Computed values

C8 Si7 Sn1 (space group F-43m), arsenic on the carbon site (next to 4 Si), x_As = 3.12% by LDA => calculated largest gap near EF 1.126 eV, calculated energy gap between occupied and unoccupied states 0.000 eV
Ge1 Si1 (space group Cm) by PW91 => calculated largest gap near EF 0.550 eV, calculated energy gap between occupied and unoccupied states 0.550 eV [experiment: Si0.5Ge0.5 (alloy, amorphous): optical gap 1.45 eV (film, hydrogenated a-Si,Ge:H, about 50 at.% Ge, glow discharge, Tauc plot)]
3C-SiC, neutral antisite silicon on the carbon sublattice, supercell size: 54 atoms by HSE06@PBE => calculated largest gap near EF 1.462 eV, calculated energy gap between occupied and unoccupied states 1.462 eV [experiment: undoped SiC (3C, F-43m): band gap 2.36 eV (approximate)]
c-BN by HSE06 => calculated largest gap near EF 5.777 eV, calculated energy gap between occupied and unoccupied states 5.777 eV [experiment: band gap 6.0 eV (cubic (zincblende), indirect)]